Mo (space group No. 225)
functional: PBE
remark: doubtful: the cell is unstable against strain in DFT
stiffness matrix element C11: 109.8 GPa
stiffness matrix element C12: 303.0 GPa
stiffness matrix element C44: -14.53 GPa

ordered AlAs₀.₄Sb₀.₆ (space group No. 160)
functional: PBE
formation energy from the elements: -0.3 eV atom⁻¹